{"compound": "Ti(HI)(NH)I on N/Ti-terminated TiN(100)", "method": "rev-vdW-DF2", "length of the Ti–N bond in the adsorbed state [Å]": 1.80, "length of the N–H bond in the adsorbed state [Å]": 1.02}